Computed values

We ran r2SCAN on Mn2InAsTe in I4mm, no. 107 and found that its density is 5.41 g/cm³ and its cohesive energy is 3.16 eV/atom.

When NaTl3W2O8 in P-3m1, no. 164 is calculated with r2SCAN, the density is 7.48 g/cm³, the energy above competing phases is 1 meV/atom and the cohesive energy is 5.19 eV/atom.

When YSbTe in Pnma, no. 62 is calculated with r2SCAN, the density is 6.56 g/cm³, the energy above competing phases is 38 meV/atom and the cohesive energy is 4.23 eV/atom.

We ran r2SCAN on magnesium silver antimonide (MgAgSb) in P-62m, no. 189 and found that its density is 6.26 g/cm³, its energy above competing phases is 91 meV/atom, its cohesive energy is 2.57 eV/atom and its states at Fermi level is 0.12 per eV per atom.

When BaRh2SnGe in I4mm, no. 107 is calculated with r2SCAN, the density is 7.74 g/cm³, the cohesive energy is 4.75 eV/atom and the states at Fermi level is 0.25 per eV per atom.

When Li4SnS4 in P2221 is calculated with r2SCAN, the density is 2.50 g/cm³, the energy above competing phases is 90 meV/atom and the cohesive energy is 3.50 eV/atom. Experiment gives Li4SnS4 (orthorhombic, Pnma) a density of 2.552 g/cm³ (X-ray density).

When Y2PtTe2 in P-3m1, no. 164 is calculated with PBE, the density is 6.15 g/cm³, the energy above competing phases is 307 meV/atom and the cohesive energy is 4.80 eV/atom.

When potassium iron(II) fluoride (KFeF3) in Cmmm, no. 65 is calculated with r2SCAN+U, the density is 3.61 g/cm³ and the energy above competing phases is -21 meV/atom.